crystal & symmetry & system & observed & theory & remark & result \\
\hline
Zr2GeSiO8 & I-4 & - & - & HSE06+BSE & - & binding energy Eb of the lowest-energy direct exciton 0.758 eV; excitation energy of the lowest-lying bright excitonic state 5.328 eV; refractive index at λ = 589 nm from the Bethe–Salpeter equation 2.150 \\
AgYSSe & #160 & fixed NaYSSe cell & - & HSE06+BSE & - & binding energy Eb of the lowest-energy direct exciton 0.295 eV; refractive index at λ = 589 nm from the Bethe–Salpeter equation 2.971 \\
LiNO2 & #44 & - & - & HSE06+BSE & - & binding energy Eb of the lowest-energy direct exciton 3.961 eV; excitation energy of the lowest-lying bright excitonic state 3.024 eV \\
AlPO4 & #63 & - & AlPO4 (berlinite, P3121): refractive index 1.524 (at 589 nm) & HSE06+BSE & - & binding energy Eb of the lowest-energy direct exciton 0.660 eV; excitation energy of the lowest-lying bright excitonic state 6.757 eV; refractive index at λ = 589 nm from the Bethe–Salpeter equation 1.719 \\
K2HfTeO6 & #225 & - & - & HSE06+BSE & - & binding energy Eb of the lowest-energy direct exciton 0.640 eV; refractive index at λ = 589 nm from the Bethe–Salpeter equation 2.025 \\
SrZrSi2O7 & #5 & fixed SrZrGe2O7 cell & - & HSE06+BSE & - & binding energy Eb of the lowest-energy direct exciton 1.452 eV; excitation energy of the lowest-lying bright excitonic state 4.840 eV; refractive index at λ = 589 nm from the Bethe–Salpeter equation 1.901 \\
LaVO4 & #88 & - & - & HSE06+BSE & doubtful & binding energy Eb of the lowest-energy direct exciton 1.266 eV; excitation energy of the lowest-lying bright excitonic state 4.004 eV; refractive index at λ = 589 nm from the Bethe–Salpeter equation 2.240 \\
SrCaZrPbO6 & #146 & - & - & G0W0+BSE & - & binding energy Eb of the lowest-energy direct exciton 0.527 eV; excitation energy of the lowest-lying bright excitonic state 3.250 eV; refractive index at λ = 589 nm from the Bethe–Salpeter equation 2.305 \\